Calculated properties

With r2SCAN, we obtain for Hf4N8NbSc3 (space group R-3m, no. 166) an unsigned quadrupole coupling constant (QCC) of Nb of 5.28 MHz and a highest-frequency Nb NQR line of 0.880 MHz.
Calculations on Th2CoB10 (space group Pbam) with r2SCAN yield an unsigned quadrupole coupling constant (QCC) of Co of 41.3 MHz and a highest-frequency Co NQR line of 8.36 MHz.
Calculations on As2NiPdSr (space group I-4m2, no. 119) with r2SCAN yield an unsigned quadrupole coupling constant (QCC) of Ni of 4.47 MHz, a highest-frequency Ni NQR line of 2.23 MHz, an electric field gradient V_zz at As of 15.2 ×10²¹ V/m², an As quadrupolar asymmetry parameter η_Q of 0.17, an unsigned quadrupole coupling constant (QCC) of As of 114 MHz and a highest-frequency As NQR line of 57.3 MHz.
With r2SCAN+rVV10, we obtain for K3S3SbSe (space group R3c, no. 161) an unsigned quadrupole coupling constant (QCC) of S of 33.3 MHz and a highest-frequency S NQR line of 16.6 MHz.
With r2SCAN, we obtain for Sc2Cr2Ge2C (space group C2/m) an unsigned quadrupole coupling constant (QCC) of Cr of 13.9 MHz, a highest-frequency Cr NQR line of 7.36 MHz, an electric field gradient V_zz at Ge of 7.94 ×10²¹ V/m², a Ge quadrupolar asymmetry parameter η_Q of 0.07, an unsigned quadrupole coupling constant (QCC) of Ge of 37.7 MHz and a highest-frequency Ge NQR line of 6.27 MHz.
Calculations on AlSbSe4 (space group C2/m, no. 12) with r2SCAN+rVV10 yield an unsigned quadrupole coupling constant (QCC) of Sb of 70.8 MHz and a highest-frequency Sb NQR line of 21.0 MHz.
With r2SCAN, we obtain for INiO6Rb (space group P312, no. 149) an unsigned quadrupole coupling constant (QCC) of Ni of 6.41 MHz, a highest-frequency Ni NQR line of 3.21 MHz, an electric field gradient V_zz at I of 3.69 ×10²¹ V/m², an I quadrupolar asymmetry parameter η_Q of 0.00, an unsigned quadrupole coupling constant (QCC) of I of 61.3 MHz and a highest-frequency I NQR line of 18.4 MHz.
With r2SCAN+U, we obtain for MnO4Yb (space group I41/amd, no. 141) an unsigned quadrupole coupling constant (QCC) of O of 4.89 MHz and a highest-frequency O NQR line of 1.45 MHz.